* IrSF (R3m, no. 160): r2SCAN+rVV10 Ir 5d PDOS per atom integrated over occupied states 7.5, iridium 5d band centre (filled states only, valence band top at zero) -2.83 eV, S 3p PDOS per atom integrated over occupied states 4.0, sulfur 3p band centre (filled states only, valence band top at zero) -4.94 eV, F 2p PDOS per atom integrated over occupied states 5.6, fluorine 2p band centre (filled states only, valence band top at zero) -5.73 eV